Computed values

| crystal | symmetry | system | theory | remark | result |
|---|---|---|---|---|---|
| Nb₂CN | R3̄m | - | r²SCAN | - | density of states N(E) averaged over approximately E_F ± 0.2 eV 0.288 states/eV per atom; Fermi-surface average of v_F 7.720 10⁵ m/s |
| FeRu(110) slab | P4/mmm | film thickness 7.3 Å | GGA-PBE | doubtful | electron work function 4.58 eV |
| KBi₂ | I4₁/amd | Zr at the K position (Zr(K)), 1-in-8 doping, with +3.6% equibiaxial strain parallel to (001) | PET-OMat-S (machine-learned potential) | - | substitution energy E_sub 2.51 eV |
| ordered LiMg₀.₅Cd₀.₅(110) slab | Fm3̄m | film thickness 4.7 Å | PET-MAD-S 1.6 (machine-learned potential) | - | γ_surf 0.64 J m⁻² |
| BiSb₃Se₄Te₂ | Pm | - | PBE+D3(BJ) | - | calculated minimum direct band gap 0.261 eV |
| LaYTa₂O₈ | C2 | - | GGA-PBE | - | atomic volume 13.3 Å^3/atom |
| In4Se3S | P3m1 | Si substituting for In (site 4 of 4), 1 in 16 | PBE+D3(BJ) | doubtful: the moment doesn't fit the electron count, so bands are partly filled on this k-mesh | calculated energy gap between occupied and unoccupied states 0.000 eV |
| GeSi2N4 | Cc | Bi substituting for Ge, 1 in 4 | GGA-PBE | doubtful: it includes the strain energy of another functional's geometry | substitution energy E_sub 4.47 eV |